Computed values

compound; symmetry; system; functional; result
Y32AlN32; P-43m; without spin polarization; r²SCAN; "crystallographic density Dx 5.80 g/cm³; E_coh 6.31 eV per atom; electronic DOS g(EF) 0.107 per eV per atom"
Mg2Ge3O8; P6_3mc; -; r²SCAN+rVV10; "crystallographic density Dx 4.95 g/cm³; E_compound − E_competing phases 55 meV atom⁻¹; E_coh 5.21 eV per atom"
CuHg2Te3; Imm2; -; r²SCAN+rVV10; "crystallographic density Dx 7.65 g/cm³; E_compound − E_competing phases 22 meV atom⁻¹; E_coh 2.30 eV per atom; electronic DOS g(EF) 0.44 per eV per atom"
Ag2BeSiTe4; I-4; -; r²SCAN+rVV10; "crystallographic density Dx 5.72 g/cm³; E_compound − E_competing phases 4 meV atom⁻¹; E_coh 3.29 eV per atom"
ScIrSb; F-43m; -; r²SCAN; "crystallographic density Dx 9.49 g/cm³; E_compound − E_competing phases -81 meV atom⁻¹; E_coh 5.52 eV per atom; electronic DOS g(EF) 0.82 per eV per atom"
Y2IrSi; Amm2; -; r²SCAN; "crystallographic density Dx 7.52 g/cm³; E_compound − E_competing phases 44 meV atom⁻¹; E_coh 5.94 eV per atom; electronic DOS g(EF) 0.57 per eV per atom"
Zn2Ni11O13; Immm; -; r²SCAN+U; "crystallographic density Dx 6.81 g/cm³; E_compound − E_competing phases 18 meV atom⁻¹"
Ba6RhAu3; P2_1/c; -; r²SCAN; "crystallographic density Dx 6.35 g/cm³; E_compound − E_competing phases 18 meV atom⁻¹; E_coh 3.34 eV per atom; electronic DOS g(EF) 0.65 per eV per atom"
Ba2ZnSb2; Ibam; -; r²SCAN+rVV10; "crystallographic density Dx 5.46 g/cm³; E_compound − E_competing phases -58 meV atom⁻¹; E_coh 3.42 eV per atom"
NaAg4F5; I4/m; -; r²SCAN+rVV10; "crystallographic density Dx 6.83 g/cm³; E_compound − E_competing phases 8 meV atom⁻¹; E_coh 3.35 eV per atom"
Sc2Hf4SnSb; Amm2; -; r²SCAN; "crystallographic density Dx 9.39 g/cm³; E_compound − E_competing phases 2 meV atom⁻¹; E_coh 5.46 eV per atom; electronic DOS g(EF) 0.80 per eV per atom"
MgZn31O16S16; C2; -; r²SCANh; "crystallographic density Dx 4.81 g/cm³; E_compound − E_competing phases 82 meV atom⁻¹"
ZrPtAl; P-62m; -; r²SCAN; "crystallographic density Dx 9.79 g/cm³; E_compound − E_competing phases -74 meV atom⁻¹; E_coh 6.12 eV per atom; electronic DOS g(EF) 0.65 per eV per atom"
MnHfBr6; P-31c; -; r²SCAN+rVV10; "crystallographic density Dx 5.01 g/cm³; E_compound − E_competing phases -14 meV atom⁻¹; E_coh 3.83 eV per atom"
ZnInAlS4; I-4; -; r²SCAN+rVV10; "crystallographic density Dx 3.57 g/cm³; E_compound − E_competing phases 22 meV atom⁻¹; E_coh 3.92 eV per atom"
InGaS3; Cmc2_1; -; r²SCAN+rVV10; "crystallographic density Dx 4.18 g/cm³; E_compound − E_competing phases -9 meV atom⁻¹; E_coh 3.77 eV per atom"